Simulation summary

With HSE06, we obtain for a (11-20)-oriented surface of KAsF₆ [R-3m] (thickness t = 15.0 Å) an ionization potential (IP) of 11.27 eV.